DFT results

crystal, symmetry, case, functional, remark, formation energy with Fermi level in mid gap [eV]
Sr2BaO3, Immm, "strontium-on-barium antisite (Sr_{Ba}), in the growth environment that most promotes this defect", r2SCAN with HSE06 band edges, "Its formation energy is below zero at every Fermi level, so either the crystal takes up this defect in bulk, or a competing phase that would limit it isn't listed", -0.24
Lu3Ga5O12 garnet, -, "vacant oxygen site (Va_{O}), in the growth environment that most promotes this defect", r2SCAN with HSE06 band edges, further charges may be stable, 0.86
CaMgSi2O6 (calcium magnesium metasilicate), C2/c, "magnesium-on-calcium antisite (Mg_{Ca}), in the growth environment that most promotes this defect", r2SCAN with HSE06 band edges, -, -0.04
AlSr2BaO4F, I4/mcm, "magnesium dopant on an aluminum site (Mg_{Al}), in the growth environment that most promotes this defect", r2SCAN with HSE06 band edges, further charges may be stable, -0.62
ottemannite tin sesquisulfide, -, "fluorine dopant on a sulfur site (F_{S}), Wyckoff 4c, x = 0.28, y = 0.25, z = 0.71, in the chemical potential limit that most favors the defect", r2SCAN+rVV10 with HSE06 band edges, -, 0.64
Sc2ZnO4, Fd-3m, "scandium-on-zinc antisite (Sc_{Zn}), in the growth environment that most promotes this defect", r2SCAN with HSE06 band edges, -, -0.50
Sn2PtFeTa2, I-42d, "arsenic dopant on a tin site (As_{Sn}), in the growth environment that most promotes this defect", r2SCAN with HSE06 band edges, further charges may be stable, 1.04
NaBr·2H2O, P21/c, "gadolinium dopant on a sodium site (Gd_{Na}), in the growth environment that most promotes this defect", r2SCAN+rVV10 with HSE06 band edges, further charges may be stable, 3.60
LiZn(CO3)(OH), Pmn21, "interstitial O, in the growth that favours it most", r2SCAN with HSE06 band edges, -, 2.58
cinnabar-type mercury selenide, -, "interstitial mercury (Hg_{i}), in the growth environment that most promotes this defect", r2SCAN+rVV10 with HSE06 band edges, further charges may be stable, 0.91
Sr2P6O17, P21, "interstitial strontium (Sr_{i}), in the growth environment that most promotes this defect", r2SCAN with HSE06 band edges, further charges may be stable, 4.37
Bi2DyO4I, P4/mmm, "bismuth-on-dysprosium antisite (Bi_{Dy}), in the growth environment that most promotes this defect", r2SCAN with HSE06 band edges, further charges may be stable, 0.08
ZnCdTe2, I-42d, "cadmium-on-zinc antisite (Cd_{Zn}), in the growth environment that most promotes this defect", r2SCAN+rVV10 with HSE06 band edges, -, 0.07
PtS2 (platinum disulfide), R-3m, "chromium dopant on a platinum site (Cr_{Pt}), in the growth environment that most promotes this defect", r2SCAN+rVV10 with HSE06 band edges, further charges may be stable, 0.57
diamond cubic Si, Fd-3m, "interstitial F, in the growth that favours it most", r2SCAN with HSE06 band edges, -, 2.20
Ag2W2O7 (silver ditungstate), P-1, "interstitial oxygen (O_{i}), at the chemical potentials of the host's decomposition phases", r2SCAN with HSE06 band edges, -, 1.80
Bi6Ti3TeO18, P1, "Pb on Bi's site, site 1a at 0 0 0, in the growth that favours it most", r2SCAN with HSE06 band edges, further charges may be stable, 0.35
Ge (germanium), -, "interstitial zinc atom (Zn_{i}), in the growth environment that most promotes this defect", r2SCAN with HSE06 band edges, -, 2.69
Sr6SnO8, Fm-3m, "O vacancy, site 24e at 0.21 0 0, in the growth that favours it most", r2SCAN with HSE06 band edges, further charges may be stable, 0.35
Al4GaP5, Imm2, "gallium-on-aluminum antisite (Ga_{Al}), 4d site at (0, 0.4, 0), at the chemical potential limit giving the lowest defect formation energy", r2SCAN with HSE06 band edges, -, 0.02
LiNb3O8, Cmcm, "Mg on Li's site, in the growth that favours it most", r2SCAN with HSE06 band edges, further charges may be stable, -0.64
SrAs2O6, P-31m, "vacant strontium site (Va_{Sr}), in the growth environment that most promotes this defect", r2SCAN with HSE06 band edges, further charges may be stable, 2.11
orthorhombic LaScO3, Pnma, "Zr on Sc's site, in the growth that favours it most", r2SCAN with HSE06 band edges, further charges may be stable, -1.46
PtS (platinum(II) sulfide), P42/mmc, "interstitial platinum (Pt_{i}), in the growth environment that most promotes this defect", r2SCAN with HSE06 band edges, further charges may be stable, 3.70